[HSE06 ΔSCF on r2SCAN+rVV10 geometries] aminated m-HfO2(001) (3.8 μ-NH2 nm⁻², 3.8 μ-OH nm⁻²), N atom (in C8H25N4Sn; bonded to 2 C and Sn, and to Hf of the surface) of reacted Sn(NMe2)4 (turned into C8H25N4Sn (with H from the slab, on Hf and N)), coverage 0.95 × 10¹⁴ cm⁻² (remark: its lab check passed, but had no case like this; the surface is metastable, as it has a lower form; other products may be lower): core-level N 1s binding energy (from the vacuum level of the adsorbate-free surface, calibrated to one measured line) = 402.47 eV